Simulation summary

Ir2BeAl (space group Fm-3m) by r²SCAN => bulk elastic modulus 258 GPa
CaIrP (space group I41md) by r²SCAN => bulk elastic modulus 124 GPa